Calculated properties

- amorphous InGaZnO4 (cooled at 3 K/ps), O atom (bonded to 2 In and 2 Ga; to 1 In and 2 Ga without the defect; 3.20 Å from the defect) at an O vacancy (charge +2; the missing O was bonded to 1 In, 1 Ga and 1 Zn; nearest metals Ga at 2.2 Å, In at 2.3 Å, Zn at 2.3 Å, Zn at 2.7 Å and Zn at 3.2 Å): r2SCAN (remark: not checked against measurements; a learned potential made the glass; without the cell's charged background, about 0.2 eV higher per unit of positive charge; with the core hole its sign may differ) initial-state O 1s binding-energy shift (relative to its element's mean in the defect-free film) 0.45 eV, initial-state O 1s binding-energy shift (relative to the same atom without the defect) 0.24 eV
- the gas-phase dissociative ionization e⁻ + HfCl2Br → HfClBr⁺ + Cl + 2 e⁻: PBE0-D3(BJ)//ωB97X-D3(BJ) (remark: not checked against measurements) thermochemical threshold energy at 0 K 12.58 eV